Computed values

At the GGA-PBEsol level, Mo-site Sb in WC-type MoN in P-6m2 (25% Sb substitution) shows a DOS within ~0.4 eV of EF of 0.445 states/eV per atom.

At the r²SCAN-L level, Sc5Rh2Au in Fmmm shows a DOS within ~0.4 eV of EF of 0.936 states/eV per atom.

According to GGA-PBEsol, YCu2P2 in P4/nmm has a DOS within ~0.4 eV of EF of 0.254 states/eV per atom.

According to HSE, a neutral C interstitial in VCuGa2 in P4/mmm (32-site supercell) has a DOS within ~0.4 eV of EF of 0.220 states/eV per atom.

At the r²SCAN level, Rh3Cu in I4/mmm shows a DOS within ~0.4 eV of EF of 1.145 states/eV per atom.

According to MS-PBEl, a neutral Sc antisite on the Y site in YSc2Pd4In in R-3m (32-site supercell) has a DOS within ~0.4 eV of EF of 0.569 states/eV per atom.

At the GGA-PBEsol level, MgRh2Ga4 in P42/mnm shows a DOS within ~0.4 eV of EF of 0.384 states/eV per atom.

At the r²SCAN+rVV10 level, Ba4Ni in Fdd2 shows a DOS within ~0.4 eV of EF of 0.937 states/eV per atom.